α-Al2O3 [R-3c], Ga on Al's site next to Ga on Al's site, charge +1, spin 1/2, about C1 symmetry, nucleus: O with 2 Al at 1.86 to 1.91 Å and 1 Ga at 2.15 Å, with the most spin by HSE06 hybrid DFT → ¹⁷O principal hyperfine coupling constant (smallest in magnitude) 53.3 MHz, ¹⁷O principal hyperfine coupling constant (middle by magnitude) 54.4 MHz, largest-magnitude principal value of the ¹⁷O hyperfine tensor -253 MHz, core-polarization contribution to the ¹⁷O isotropic hyperfine coupling constant 86.4 MHz
the reaction HCOOH* → HCO* + OH* on Ru(10-15) precovered with 1.2 chd per nm², 1.69 nm² cell, chd: 1,3-cyclohexadiene by harmonic transition-state theory on optB88-vdW//rev-vdW-DF2 (remark: the same calculation in rev-vdW-DF2 missed its lab check on clean surfaces' barriers) → 200 °C forward rate constant, log10(k/s⁻¹) 9.3, 300 °C forward rate constant, log10(k/s⁻¹) 10.0, 400 °C forward rate constant, log10(k/s⁻¹) 10.5, lg(k_rev/s⁻¹) at 300 °C, site-normalised, unit coverages 3.7
a-In–Ga–Zn–O with cation ratio In:Ga:Zn = 1:1:4, Zn atom (bonded to 4 O; 3.69 Å from the defect) at interstitial H (charge -1; as a hydroxyl; nearest metals Zn at 2.3 Å, Zn at 2.5 Å, Zn at 2.5 Å, Zn at 2.6 Å and Zn at 2.9 Å) by r2SCAN meta-GGA (remark: not checked against measurements; a learned potential made the glass; metals trap two of the electrons, and in HSE06 such forms are almost never as stable as charge +1; includes a lasting rearrangement of the glass; without the cell's charged background, about 0.2 eV higher per unit of positive charge; with the core hole its sign may differ) → Zn 1s binding energy shift in the initial-state approximation, relative to the Zn mean in the pristine film -0.26 eV, initial-state ΔBE(Zn 1s) vs. the same atom without the defect -0.10 eV
m-HfO2, Te_O, charge -1, spin 1/2, on the O site with 3 Hf at a mean 2.08 Å, about C1 symmetry, nucleus: Hf with 7 O at 2.05 to 2.24 Å, 3.45 Å from the atom with the most spin by r2SCAN on HSE06 geometries → atomic spin population (Voronoi partitioning) 0.013 electrons